Simulation summary

Task: estimate the PBEsol (partly with r2SCAN force constants) + T-matrix and Boltzmann transport result for S incorporated on the C sublattice in 4H-SiC (4H polytype, hexagonal C site, neutral charge state, defect concentration 1 × 10²⁰ cm⁻³, orientationally averaged) (remark: the same calculation in r2SCAN missed its lab check; from a small supercell, whose images affect the defect strongly).
Answer: lattice thermal conductivity κ$_{L}$ at 200 K 390 W/m-K, lattice thermal conductivity κ$_{L}$ at 400 K 155 W/m-K and lattice thermal conductivity κ$_{L}$ at 600 K 103 W/m-K

Task: estimate the r2SCAN meta-GGA result for an O atom (bonded to 1 In and 2 Zn; 3.13 Å from the defect) at an O vacancy (charge +2; the missing O was bonded to 3 In and 1 Ga; nearest metals In at 2.2 Å, Ga at 2.2 Å, In at 2.4 Å, In at 2.9 Å and Zn at 3.5 Å) in amorphous InGaZnO$_{4}$ (a-InGaZnO$_{4}$) (remark: not checked against measurements; a learned potential made the glass; without the cell's charged background, about 0.2 eV higher per unit of positive charge; with the core hole its sign may differ).
Answer: initial-state O 1s core-level shift (CLS) from the mean O binding energy in the defect-free film -0.42 eV and initial-state chemical shift of the O 1s XPS binding energy from the same atom's defect-free value 0.30 eV

Task: estimate the RPBE + Boltzmann transport with electron-phonon scattering result for A7 P (No. 166) (remark: the same calculation in r2SCAN missed its lab check on Hall coefficients for a constant mean free path; without dispersion, so weakly bound layers or chains may lie too far apart).
Answer: ordinary low-field Hall coefficient R$_{H}$ for B ∥ a at 295 K (negative for electrons) 27.6 ×10⁻¹⁰ m³/C, ordinary Hall coefficient R$_{0}$ in the low-field limit (T = 295 K, H ∥ c, negative for electrons) 12.1 ×10⁻¹⁰ m³/C, orientation-averaged normal Hall coefficient at 295 K (low field, negative for n-type conduction) 22.5 ×10⁻¹⁰ m³/C and phonon-limited Hall mobility at 295 K from direction-averaged transport coefficients 44 cm2/V·s

Task: estimate the r2SCAN + spin-orbit coupling + Boltzmann transport with a constant relaxation time result for cubic Laves phase YNi$_{2}$ (relaxed using the r2SCAN functional) (remark: the same calculation in r2SCAN missed its lab check on Hall coefficients for a constant mean free path; the mean Hall coefficient's sign depends on the scattering that is assumed).
Answer: weak-field ordinary Hall coefficient at 295 K 3.11 ×10⁻¹⁰ m³/C

Q: What does rev-vdW-DF2 give for Se adatom, S side, on free-standing monolayer Janus 2H-MoSSe (remark: not checked against measurements)?
A: The ΔH$_{f}$ (neutral, Δμ_Se = 0, bulk Se reference) is 1.17 eV.

Q: What does r2SCAN meta-GGA give for an O atom (bonded to 2 Ga and 1 Zn; 2.69 Å from the defect) at an O vacancy (charge +2; the missing O was bonded to 2 Ga and 2 Zn; nearest metals Ga at 2.5 Å, Zn at 2.6 Å, Zn at 3.0 Å, Ga at 3.1 Å and Zn at 3.1 Å) in gallium zinc oxide (amorphous, 1 Ga per 1 Zn) (remark: not checked against measurements; a learned potential made the glass; without the cell's charged background, about 0.2 eV higher per unit of positive charge; with the core hole its sign may differ)?
A: The initial-state O 1s core-level shift (CLS) from the mean O binding energy in the defect-free film is 0.26 eV and the initial-state chemical shift of the O 1s XPS binding energy from the same atom's defect-free value is 0.32 eV.

Task: estimate the r2SCAN meta-GGA result for tetragonal LuCu$_{2}$Si$_{2}$ (No. 139) (relaxed using the r2SCAN functional).
Answer: ballistic-limit conductance per cross-sectional area, current crossing the (001) plane 0.392 ×10¹⁵ S/m², ballistic-limit conductance per cross-sectional area, current crossing the (100) plane 0.423 ×10¹⁵ S/m², ballistic-limit conductance per cross-sectional area, current crossing the (110) plane 0.403 ×10¹⁵ S/m², ballistic-limit conductance per cross-sectional area, current crossing the (101) plane 0.422 ×10¹⁵ S/m² and ballistic-limit conductance per cross-sectional area, current crossing the (111) plane 0.404 ×10¹⁵ S/m²

Q: What does transition-state theory on r2SCAN+rVV10 give for ethanethiol adsorbed on amorphous Si3N4 with 4.3 NH2 and 4.3 NH per nm² (1.16 nm² cell) (remark: not checked against measurements; one patch of a glass that a learned potential made; the slab has a lower form)?
A: The activation energy for molecular desorption from the Arrhenius equation at 250 °C is 0.57 eV, the log10 of the pre-exponential factor for molecular desorption in s⁻¹ at 250 °C is 16.5, the log10[k$_{des}$,mol (s⁻¹)] at 150 °C is 9.7, the log10[k$_{des}$,mol (s⁻¹)] at 250 °C is 11.1, the log10[k$_{des}$,mol (s⁻¹)] at 350 °C is 11.9 and the log10[k$_{des}$,mol (s⁻¹)] at 450 °C is 12.5.

Q: What does rev-vdW-DF2 give for atomic N on the Al-terminated θ-CuAl2(001) surface (adsorbate density 9.6 N nm⁻² (7/cell), lowest-energy position of the weakest-bound atom, remaining adsorbates on the surface) (remark: the layer reconstructs the surface, and other reconstructions may be lower; metastable, as a structure with another adatom moved lies lower)?
A: The vertical offset of N above the highest atoms of the clean substrate is 0.75 Å, the r(N–nearest Al) is 1.90 Å, the r(N–nearest Cu) is 2.09 Å, the d(N–N) to the nearest other atom of the adlayer is 3.19 Å and the partial charge on N from Bader analysis is -2.14 e.

Q: What does r2SCAN+rVV10 give for a freestanding ZrO$_{2}$ membrane with (110) faces and 8 cation layers, derived from the polar oIII polymorph (Pca2_1) (polar axis along c, 1 NH$_{3}$ adsorbed on each surface per 37 Å² cell) (remark: the same calculation in HSE06 missed its lab check; sensitive to the arrangement of H; the k-mesh can miss a band edge)?
A: The ionisation potential from the bulk valence band maximum averaged over the two faces is 6.12 eV.

Q: What does ωB97M-V without VV10//ωB97X-D3(BJ) give for gaseous PdOBr (name: bromooxopalladium) (remark: not checked against measurements)?
A: The electronic contribution to the mean static polarizability is 9.86 Å3.

Task: estimate the B2GP-PLYP-D3(BJ)//ωB97X-D3(BJ) result for the gas-phase ion-pair formation e⁻ + GaMe2(dmae) → GaMe(dmae)⁺ + CH3⁻ + e⁻ (dmae: 2-dimethylaminoethoxo) (remark: not checked against measurements).
Answer: thermochemical reaction threshold ΔE(0 K) 8.35 eV

Task: estimate the optB88-vdW//rev-vdW-DF2 result for the reaction Ta((CH3)3CN)(CH3NCH2)(N(CH3)2)2* → Ta((CH3)3CN)(N(CH3)2)2* + CH3NCH2* on Al-terminated Al3Ta(110) (remark: this method puts whole depositions too far uphill).
Answer: surface reaction energy ΔE, each adsorbate in its own cell 0.30 eV

Task: estimate the PBE0-D3(BJ) on r2SCAN+rVV10 geometries result for the reaction Si-CH3 + HF → Si-F + CH4 of one molecule with one Si-CH3 bond in porous OSG low-k dielectric (SiCOH) with Si:CH3 = 3:2 (represented by Si$_{27}$C$_{18}$O$_{45}$H$_{54}$) (for one representative 1.84 Å Si–C bond, attacked Si coordinated by 3 O and 1 C, leaving C by 3 H and 1 Si, at 111°, 111° and 111° to the breaking bond) (remark: not checked against measurements; the glass is a bond-switching model).
Answer: pre-reactive complex energy relative to the separated reactants (free molecule and empty glass) -0.16 eV

Q: What does RPBE give for Al5W (P6322) (remark: not checked against measurements)?
A: The ballistic-limit conductance per cross-sectional area, current crossing the (0001) plane is 0.266 ×10¹⁵ S/m², the ballistic-limit conductance per cross-sectional area, current crossing the (10-10) plane is 0.312 ×10¹⁵ S/m², the ballistic-limit conductance per cross-sectional area, current crossing the (11-20) plane is 0.319 ×10¹⁵ S/m², the ballistic-limit conductance per cross-sectional area, current crossing the (10-11) plane is 0.299 ×10¹⁵ S/m² and the mean ballistic G/A, averaged over all planes is 0.295 ×10¹⁵ S/m².

Task: estimate the HSE06 hybrid DFT result for platinum adatom on a free-standing trigonal-prismatic (2H) MoTe$_{2}$ monolayer.
Answer: equilibrium charge state at midgap 0.00 e and only stable defect charge 0.00 e

Q: What does r2SCAN+rVV10 give for cluster of 3 Zn atoms on W(110) (adsorbed without reacting with the surface) (remark: this method missed its lab check)?
A: The energy of the heaped or upright form less the flat-lying form is 1.40 eV.

Task: estimate the RPBE on r2SCAN+rVV10 geometries result for Sb single atom on suspended monolayer h-BN containing a four-atom vacancy cluster (N + 3 nearest neighbours) (remark: the same calculation in r2SCAN+rVV10 missed its lab check; the top is a crossing of two electronic states).
Answer: transition-state energy for penetration relative to the free atom -4.46 eV and energy difference between the penetration transition state and an adatom on the pristine sheet, positive if the transition state is higher -4.58 eV

Task: estimate the rev-vdW-DF2 result for the dissociation of adsorbed HCN into adsorbed CH and N on the Co/Si-terminated CoSi(100) surface (remark: not checked against measurements).
Answer: surface reaction energy ΔE, each adsorbate in its own cell 0.10 eV

Task: estimate the ωB97M-V/SMD//B3LYP-D4 result for the scission by HF(aq) with HCl(aq) of the Si–N bond in the Si(NH$_{2}$)$_{3}$-N(SiH$_{3}$)$_{2}$ cluster model of SiN_x (associative mechanism, 3 additional explicit waters, preformed etchant complex at 1 mol/L) (remark: this method missed its lab check).
Answer: third-intermediate (adduct) electronic energy relative to the reactants at infinite separation -165.8 kJ mol⁻¹, electronic energy of the fourth transition state relative to the separated reactants (Si-F forms) -153.8 kJ/mol, electronic energy of INT4 (adduct) relative to the separated reactants -258.8 kJ mol⁻¹, electronic energy of the fifth transition state relative to the separated reactants (2 H transfers) -170.7 kJ/mol, electronic energy change from the separated reactants to the fifth intermediate (an adduct) -191.1 kJ mol⁻¹ and electronic energy of the sixth transition state relative to the separated reactants (Si-N breaks) -176.5 kJ/mol

Q: What does r2SCAN+rVV10 give for an unsupported (110) nanosheet comprising 8 cationic layers of m-Hf$_{0.5}$Zr$_{0.5}$O$_{2}$ (P21/c) (alternating Hf and Zr planes, 1 O replaced by NH per 38 Å² cell on each surface) (remark: not checked against measurements; sensitive to the arrangement of H)?
A: The cation layer 7 effective coordination number (layers numbered from the higher-vacuum-level side) is 6.5 and the cation layer 8 effective coordination number (layers numbered from the higher-vacuum-level side) is 5.3.

Task: estimate the PW6B95-D3(BJ)//ωB97X-D3(BJ) result for the initial complex of WOCl$_{4}$ with SiH(CH$_{3}$)$_{3}$ on the gas-phase ligand-exchange pathway to WH(O)Cl$_{3}$ + SiCl(CH$_{3}$)$_{3}$ (spin multiplicity 1) (remark: not checked against measurements).
Answer: H$_{rel}$ (298 K, separated reactants as zero) -41.0 kJ mol⁻¹

Q: What does LAK give for Pt2Ga3 (P-3m1) (r2SCAN structure)?
A: The ballistic-limit conductance per cross-sectional area, current crossing the (0001) plane is 0.322 ×10¹⁵ S/m², the ballistic-limit conductance per cross-sectional area, current crossing the (10-10) plane is 0.490 ×10¹⁵ S/m², the ballistic-limit conductance per cross-sectional area, current crossing the (11-20) plane is 0.484 ×10¹⁵ S/m² and the ballistic-limit conductance per cross-sectional area, current crossing the (10-11) plane is 0.451 ×10¹⁵ S/m².

Task: estimate the scalar-relativistic Hartree-Fock result for a neutral Mn atom interacting with a neutral Hg atom in vacuum (different orbitals for different spins, lowest state found) (remark: unlike r2SCAN's).
Answer: net number of unpaired spins at a separation of 1.2 Å 5, net number of unpaired spins at a separation of 1.4 Å 7, net number of unpaired spins at a separation of 1.6 Å 7, net number of unpaired spins at a separation of 1.8 Å 7, net number of unpaired spins at a separation of 2 Å 7 and net number of unpaired spins at a separation of 2.2 Å 7

Q: What does DLPNO-CCSD(T)/CBS//B3LYP-D4 plus ωB97M-V/SMD solvation give for the aqueous cleavage of the Si-Si bond of Si(BH3⁻)(SiH3)(OH)-SiH3 (a cluster model of silicon with boron) by F⁻ (direct mechanism with no adduct intermediate, 3 additional explicit waters, etchant concentration 1 mol/L) (remark: this method missed its lab check; continuum solvation is poor at so high a charge)?
A: The effective activation Gibbs energy at 25 °C (maximum rise above the lowest preceding minimum, reactants included) is 89.1 kJ mol⁻¹ and the log10 of the pseudo-first-order Eyring rate constant per bond in s⁻¹ at 25 °C and 1 mol/L etchant is -2.8.

Task: estimate the CCSD(T)//ωB97X-D3(BJ) result for gaseous CF2=CH (name: 2,2-difluorovinyl radical) (remark: not checked against measurements).
Answer: ionization energy without geometry relaxation 10.82 eV, electron affinity at the fixed neutral geometry 1.26 eV and vertical detachment energy (VDE) of the anion 2.56 eV

Task: estimate the HSE06 ΔSCF on r2SCAN+rVV10 geometries result for a C atom (bonded to 3 H and N; C-N 1.47 Å; one of 5 alike) of intact adsorbed ZrCp(NMe2)3 on bare α-Al2O3(0001) (coverage 0.73 per nm²) (remark: not checked against measurements; partly dissociated, with a bond stretched by over 18%; at best metastable, as a reacted form is lower).
Answer: ΔE$_{B}$(C 1s) vs. gas-phase CpZr[N(CH3)2]3 (C bonded to 3 H and N) -0.33 eV

Task: estimate the HISS result for interstitial C near the interface of SiO2 on the polar faces of 4H-SiC (0.7 Å into the 4H-SiC from interface 2, the C face, (000-1), of 4H-SiC against SiO2, bonded to 1 C + 3 Si at charge +2, bonded to 1 C + 1 H + 2 Si at charge -2) (remark: one site in one model; the same calculation in HSE06 missed its lab check).
Answer: E(+2/+1) − E$_{V}$ in terms of the 4H-SiC valence band edge 0.64 eV and E(+1/0) − E$_{V}$ in terms of the 4H-SiC valence band edge 1.56 eV

Task: estimate the LAK + Boltzmann transport with a constant mean free path result for orthorhombic Na$_{2}$HgPb (No. 63) (structure relaxed with r2SCAN, axes chosen so that a > b > c) (remark: not checked against measurements).
Answer: relative resistivity change in a transverse magnetic field (orbital effect, averaged over three axes, B times mean free path of 100 T nm) 6.3 %, relative resistivity change in a transverse magnetic field (orbital effect, averaged over three axes, B times mean free path of 1000 T nm) 180 %, orbital contribution to the longitudinal magnetoresistance at Bλ = 100 T nm, averaged over x, y and z 2.5 % and orbital contribution to the longitudinal magnetoresistance at Bλ = 1000 T nm, averaged over x, y and z 34 %

Task: estimate the rev-vdW-DF2//r2SCAN+rVV10 result for MgCp2 adsorbed on a free monolayer of WSe2 (molecular adsorption, coverage 0.66 nm⁻²) (remark: not checked against measurements).
Answer: E$_{slab}$+ads − E$_{slab}$ − E$_{ads}$,free -0.46 eV

Task: estimate the PBE0-D3(BJ)/SMD//B3LYP-D4 with no outer waters result for the aqueous conversion of [Pb(C2H7NO)(H2O)4]²⁺ (distorted pentagonal pyramidal, singlet, ligand bound by 1 alcohol OH and 1 amine N, protonated at coordinated alcohol O) to [Pb(C2H7NO)(H2O)3]²⁺ (square pyramidal, singlet, ligand bound by 1 alcohol OH and 1 amine N, protonated at coordinated alcohol O) (balanced by liquid water; ligand, in any protonation state: ethanolamine) (remark: not checked against measurements).
Answer: ΔG° at 25 °C -4.3 kJ mol⁻¹

Task: estimate the ωB97M-V//ωB97X-D3(BJ) result for gaseous Ni(OMe)2⁺ (quartet, cation of: dimethoxonickel) (remark: the doublet is spin-contaminated, so the true gap may differ much; a ground state's spin is unsure).
Answer: E$_{el}$(doublet) − E$_{el}$(quartet) 0.01 eV